formula & system & theory & remark & result \\
\hline
Al-P co-doped m-Hf$_{0.5}$Zr$_{0.5}$O$_{2}$ (P21/c), 9.38 cat% Al and 9.38 cat% P & stress-free, one quasi-random Hf13Zr13Al3P3O64 cell & HSE06 hybrid DFT & not checked against measurements & calculated energy gap (counting any defect levels) 5.19 eV \\
Al$_{0.83}$Sc$_{0.17}$N in the flat-layer P6_3/mmc-type hexagonal structure (planarity imposed), 4.17% of cation sites occupied by Lu & stress-free, one quasi-random Al38Sc8Lu2N48 cell & r2SCAN meta-GGA & the same calculation in HSE06 missed its lab check & calculated energy gap (counting any defect levels) 2.46 eV \\
Ga-substituted wurtzite Al$_{0.67}$Sc$_{0.33}$N (16.7% cation-site substitution) & (0001) film at -3% biaxial strain, one quasi-random Al24Sc16Ga8N48 cell & r2SCAN meta-GGA & the same calculation in HSE06 missed its lab check & calculated energy gap (counting any defect levels) 3.92 eV \\
La-substituted wurtzite AlN (16.7% cation-site substitution) & (0001) film at +3% biaxial strain, one quasi-random Al40La8N48 cell, uniform polarization reversal through the layered hexagonal structure & HSE06 on r2SCAN+rVV10 geometries & - & calculated energy gap (at the transition state) 3.25 eV \\
wurtzite AlN with Zn on 12.5% of the cation sites and W on 4.17% of the cation sites & stress-free, one quasi-random Al40Zn6W2N48 cell & r2SCAN+rVV10 & the same calculation in HSE06 missed its lab check & calculated energy gap (counting any defect levels) 1.13 eV \\
B-substituted wurtzite Al$_{0.67}$Sc$_{0.33}$N (2.08% cation-site substitution) & stress-free, one quasi-random Al31Sc16BN48 cell & r2SCAN meta-GGA & the same calculation in HSE06 missed its lab check & calculated energy gap (counting any defect levels) 3.27 eV \\
B3-type GaN with cation-site occupancies of 25% Mg and 12.5% Ta & stress-free, one quasi-random Ga30Mg12Ta6N48 cell & HSE06 on r2SCAN+rVV10 geometries & this method missed its lab check & calculated energy gap (counting any defect levels) 2.43 eV \\
Pb-alloyed RP Sr$_{3}$Ti$_{2}$O$_{7}$ (1 Sr → Pb per 2 f.u.) & stress-free, space group P1 & DD-PBE0 on r2SCAN+rVV10 geometries & not checked against measurements & calculated energy gap 2.67 eV \\
(Dy, F) co-doped rutile TiO$_{2}$ with 1 Dy replacing Ti and 1 F replacing O in 8 formula units & lowest arrangement found, stress-free, space group Cm & HSE06 on r2SCAN+rVV10 geometries & not checked against measurements; 4f levels left out & calculated energy gap 3.74 eV \\
rutile TiO$_{2}$ supercell (8 formula units) with 3 Te substituting for Ti & one quasi-random cell, stress-free, space group C2 & DD-PBE0 on r2SCAN+rVV10 geometries & not checked against measurements & calculated energy gap 2.92 eV \\
monoclinic Hf$_{0.5}$Zr$_{0.5}$O$_{2}$ (P21/c) with La on 6.25% of its metal sites, 1.56% of its O sites vacant as charge compensation and an extra 1.56% vacant without it & stress-free, one quasi-random Hf15Zr15La2O62 cell & HSE06 hybrid DFT & not checked against measurements & calculated energy gap (counting any defect levels) 1.27 eV \\
Mg and Zr co-doped wurtzite GaN (16.7% and 16.7% of cation sites, respectively) & (0001) film at -2% biaxial strain, one quasi-random Ga32Mg8Zr8N48 cell & DFT-LDA & the same calculation in HSE06 missed its lab check & calculated energy gap (counting any defect levels) 1.84 eV \\
oxygen-deficient Al-doped rutile TiO$_{2}$ (2 Ti-site Al and 1 O vacancy in 8 f.u.) & lowest arrangement found, (101) film at 0% biaxial strain, space group Cm & DD-PBE0 on r2SCAN+rVV10 geometries & not checked against measurements & calculated energy gap 3.78 eV \\
m-phase ZrO$_{2}$ (P21/c) with a silicon content of 6.25% of all cations & clamped to the polar phase's (111) plane at +1% biaxial strain, in its own lowest orientation, one quasi-random Zr30Si2O64 cell & r2SCAN meta-GGA & not checked against measurements; the monoclinic phase is strongly distorted & calculated energy gap (counting any defect levels) 4.55 eV \\
Hf$_{0.5}$Zr$_{0.5}$O$_{2}$ with the monoclinic P21/c structure, Yb acceptors on 12.5% of the cation sublattice, O-site vacancies (3.12%) providing charge compensation & stress-free, one quasi-random Hf14Zr14Yb4O62 cell & HSE06 on r2SCAN+rVV10 geometries & not checked against measurements; 4f levels left out & calculated energy gap (counting any defect levels) 5.09 eV \\
Ti-doped layered hexagonal Al$_{0.67}$Sc$_{0.33}$N with charge-compensating cation vacancies (Ti on 18.8%, vacancies on 6.25% of cation sites), layers held flat & stress-free, one quasi-random Al20Sc16Ti9N48 cell & HSE06 on r2SCAN+rVV10 geometries & this method missed its lab check & calculated energy gap (counting any defect levels) 2.06 eV \\